Simulation summary

Ga3InSe3S (P3m1) / DFT (r2SCAN) / computed widest gap near the Fermi level: 1.139 eV / computed gap between filled and empty levels: 1.139 eV